B-tantala, Pt at the Ta position (PtTa) by r²SCAN -> shortest Pt–O separation, defect charge -5 1.96 Å, Pt off-site displacement, q = -5 1.18 Å
α-gallium(III) oxide, Pt interstitial (Pt_i) by DD-RSH-CAM (remark: the guest may have taken a host atom's site) -> shortest Pt–O separation, defect charge +5 1.89 Å, shortest Pt–O separation, defect charge +4 1.94 Å